Simulation summary

Calculations on SnRb₂Se₂O₈ (R-3m, No. 166) with DFT (PBEsol) yield a reciprocal of the direction-averaged inverse hole effective mass of 2.360 m_e, an arithmetic mean of the Voigt and Reuss shear moduli of 18.73 GPa, a polycrystalline Young's modulus (Hill) of 48.66 GPa, an elastic constant C11 of 65.82 GPa and an elastic constant C12 of 31.56 GPa.
With r2SCAN meta-GGA, we obtain for Pd₂BaS₄ (P2₁/m, No. 11) (-0.8% isotropic strain within the (001) plane) (remark: doubtful) a reciprocal of the direction-averaged inverse hole effective mass of 1.610 m_e.
Calculations on Sn₂MgBaO₆ (R3, No. 146) with mBJ yield a reciprocal of the direction-averaged inverse hole effective mass of 3.056 m_e.
With rVV10, we obtain for C₁₂H₁₂Cl₄N₂Ni (P-1, No. 2) (in the C₁₂H₁₂Cl₄N₂Pd lattice) (remark: doubtful) a reciprocal of the direction-averaged inverse hole effective mass of 3.697 m_e.